| crystal | symmetry | system | theory | conduction band minimum below the vacuum level [eV] |
|---|---|---|---|---|
| monoclinic wolframite scandium niobate | - | (110) slab, 7.3 Å film | HSE12s | 3.2 |
| rhombohedral Pb2CdSn2S5 | R-3m | (11-20) slab, 4.1 Å film | PBEsol | 3.3 |
| tetragonal LuAgTe2 | P-421m | (101) slab, 7.7 Å film | AM05 | 3.8 |
| Hf3ZrTiSe10 | - | 2D form | r2SCAN+D3(BJ)-ATM | 5.3 |
| trigonal Pb2SnS2Te | P-3m1 | (11-20) slab, 8.5 Å film | PBEsol | 3.6 |
| monoclinic HfZr3S8 | P2/m | 2D form, 2 layers | r2SCAN+D3(BJ) | 5.3 |
| monoclinic Cs2CaCd2S4 | C2/m | (010) slab, 4.2 Å film | PBEsol | 2.6 |
| rhombohedral MgCoO3 | R-3 | (0001) slab, 9.0 Å film | HISS | 6.5 |
| trigonal PbSnS2 | P-3m1 | (10-10) slab, 8.3 Å film | HSE06 | 3.8 |
| rhombohedral Mg2STe | R3m | (11-20) slab, 10.6 Å film | HSE06 | 3.0 |
| orthorhombic Li9BiSb2 | Immm | (001) slab, 20.8 Å film | WC | 3.0 |
| KTlCl4 | I41/a | (001) surface, 7.5 Å film | PBEsol+D3(BJ) | 4.8 |
| Mg2VI6 | P-31m | sheet, 1 layer | rVV10 | 3.4 |
| Na2UO4 | Pbam | (100) surface, 11.4 Å film | HSE06 | 3.1 |
| monoclinic Al2Ge2O7 | P21/c | (010) slab, 4.8 Å film | HSE06 | 3.9 |
| KPrS2 | R-3m | (11-20) surface, 4.1 Å film | HSE06 | 1.5 |